* DyMn8Si (Cmcm): DFT (r2SCAN) ρ 6.47 g/cm^3, energy above the convex hull of competing phases 32 meV per atom, DOS(EF) 0.65 per eV per atom
* Ga2N3Sc (R3m): DFT (r2SCAN) ρ 5.37 g/cm^3, energy above the convex hull of competing phases 139 meV per atom, atomisation energy per atom 5.04 eV/atom